DFT results

Within DFT (r2SCAN), Ti$_{9}$O$_{2}$N$_{4}$ [P-3c1, trigonal] is found to have a shear modulus G of 139 GPa and a Young's modulus of 347 GPa.

TaFeAs [F-43m] was studied in hybrid DFT (HSE06), where its computed E$_{g}$ (direct) equals 2.57 eV.

Within HSEsol, MgBe$_{2}$O$_{3}$ [Imm2, orthorhombic] is found to have a volume of 8.1 A^3/atom.

K$_{2}$NaTlZn$_{6}$O$_{8}$ [P2$_{1}$, monoclinic] (temperature: 300) was studied in DFT (r2SCAN), where its c-axis lattice thermal conductivity at 300 K from the Boltzmann transport equation with r2SCAN equals 1.38 W m-1 K-1.

Mo$_{2}$SiSe$_{4}$S$_{2}$ [P-3m1, trigonal] was studied in r2SCAN+rVV10, where its mass density equals 5.59 g/cm^3, its energy above the convex hull of competing phases equals 32 meV per atom and its atomization energy per atom equals 4.48 eV atom⁻¹.

Within DFT (r2SCAN), InGa3N4 [I-42m] is found to have a mass density of 6.40 g/cm^3, an energy above the convex hull of competing phases of 38 meV per atom and an atomization energy per atom of 4.24 eV atom⁻¹.

Within r2SCAN+rVV10, calcium peroxide [C2/c, monoclinic] is found to have a mass density of 3.19 g/cm^3, an energy above the convex hull of competing phases of 7 meV per atom and an atomization energy per atom of 4.86 eV atom⁻¹. In experiments on CaO2 (I4/mmm), the density is 3.23 g/cm³.

Within r2SCAN+rVV10, Sr$_{2}$HfS$_{4}$ [Pbam, orthorhombic] is found to have a computed electronic band gap of 1.80 eV.

Within r2SCAN, Reuss's bound at 300 K, zinc-blende aluminum phosphide [F-43m, cubic] is found to have a bulk modulus in the Reuss approximation at T = 300 K from the r2SCAN meta-GGA of 88.7 GPa. When it is measured, the bulk modulus is 95 GPa.

Within hybrid DFT (HSE06), majindeite (Mg$_{2}$Mo$_{3}$O$_{8}$) is found to have a static dielectric constant of 10.7.

Within rev-vdW-DF2, Lu$_{2}$TiS$_{5}$ [C2/m, monoclinic] is found to have a computed electronic band gap of 0.77 eV.

trirutile magnesium tantalate (temperature: 300, grain: 20) was studied in DFT (r2SCAN), where its c-axis lattice thermal conductivity at 300 K from the Boltzmann transport equation with r2SCAN equals 5.63 W m-1 K-1.

CuAlTe2 [P-4m2] was studied in r2SCAN+rVV10, where its computed electronic band gap equals 1.13 eV. In the lab, CuAlTe2 (I-42d) shows a band gap of 2.06 eV.

Sr$_{3}$SnI$_{2}$ [C2/c, monoclinic] was studied in phonons at Γ and the response to a field (r2SCAN+rVV10), where its relative permittivity ε$_{r}$ (static, AMSET input) equals 14.7 and its effective polar optical phonon energy equals 16 meV.

Within DFT (r2SCAN), MgZr$_{4}$N$_{6}$ [C2/m, monoclinic] is found to have a computed E$_{g}$ (direct) of 1.15 eV.

Within r2SCAN+U, Ca$_{3}$VO$_{4}$ [I4/mmm, tetragonal] (temperature: 300) (remark: without scattering by spins) is found to have a maximum directional κ$_{L}$ at 300 K from the r2SCAN+U phonon Boltzmann transport equation of 19.48 W m-1 K-1, an average lattice thermal conductivity of the isotopically pure crystal at 300 K (BTE, r2SCAN+U) of 18.83 W m-1 K-1, a κ$_{L}$ along a at 300 K (BTE, r2SCAN+U) of 19.48 W m-1 K-1, a b-axis κ$_{L}$ at 300 K from the phonon BTE with r2SCAN+U of 19.48 W m-1 K-1 and a lattice thermal conductivity along the c axis at 300 K (BTE, r2SCAN+U) of 17.11 W m-1 K-1.